First-principles data

crystal; space group; theory; bare intraband plasma frequency ħω_p [eV]; minimum Drude plasma frequency over polarization directions [eV]; position of the lowest plasmon resonance [eV]; solar absorptance of an opaque sample [%]; daylight transmittance of a 10 nm film [%]; width of the photon-energy range with hyperbolic dispersion [eV]
Ca₃Au₂Si₄; C2/m; r2SCAN; 3.72; 2.08; 13.61; 55; 32; 0.00